Simulation summary

(11-20) SrCaNF surface (R3m, rhombohedral), thickness t = 10.8 Å by r2SCAN+SOC => surface energy σ 1.10 J/m²
CdHgO2 (R-3m), (11-20) surface, 5.2 Å film by SevenNet-l3i5 (machine-learned potential) => surface energy σ 0.40 J/m²
(111) Tl₂PtCl₆ surface (Fm-3m, cubic), thickness t = 22.4 Å by r2SCAN+SOC => surface energy σ 0.09 J/m²
(100) GaAl₂P₂Sb surface (I-4m2, tetragonal), thickness t = 6.0 Å by r2SCAN+SOC => surface energy σ 0.83 J/m²
(100) ZnIn₂GeN₄ surface (I-42m, tetragonal), thickness t = 7.1 Å by LDA (remark: doubtful: it includes the strain energy of another functional's geometry) => surface energy σ 2.66 J/m²
(001) BaSnS₃ surface (Pnma, orthorhombic), thickness t = 21.8 Å by LDA (remark: doubtful: it includes the strain energy of another functional's geometry) => surface energy σ 0.74 J/m²
WRu2Ga (P4/mmm), (110) surface, 6.3 Å film by PET-OMAD-S (machine-learned potential) => surface energy σ 2.34 J/m²
(100) RuN₂ surface (Pnnm, orthorhombic), thickness t = 8.1 Å by HSEsol+SOC (remark: doubtful: it includes the strain energy of another functional's geometry) => surface energy σ 2.91 J/m²
Na2ThAg2Se4 (C2/m), (001) surface, 6.9 Å film by vdW-DF2 (remark: doubtful: it includes the strain energy of another functional's geometry) => surface energy σ 0.28 J/m²
(001) In₂S₂Se surface (C2/c, monoclinic), thickness t = 11.9 Å by HSE => surface energy σ 0.08 J/m²
NiCuAl2 (R3m), (11-20) surface, 4.1 Å film by EAM (force field) => surface energy σ 1.45 J/m²
(110) Ir₃Rh₂ surface (I4/mmm, tetragonal), thickness t = 3.8 Å by HSE (remark: doubtful: it includes the strain energy of another functional's geometry) => surface energy σ 3.06 J/m²
(11-20) Pd₂In₃ surface (P-3m1, trigonal), thickness t = 9.1 Å by MACE-MPA-0 (machine-learned potential) => surface energy σ 0.71 J/m²
(010) CrAs₂ surface (Cmc2₁, orthorhombic), thickness t = 11.3 Å by rSCAN (remark: doubtful: it includes the strain energy of another functional's geometry) => surface energy σ 0.89 J/m²
(010) K₂TlBr₃ surface (Immm, orthorhombic), thickness t = 16.3 Å by GGA-PBEsol => surface energy σ 0.11 J/m²
(110) Ta₃Ag₂ surface (I4/mmm, tetragonal), thickness t = 4.7 Å by HISS (remark: doubtful: it includes the strain energy of another functional's geometry) => surface energy σ 2.00 J/m²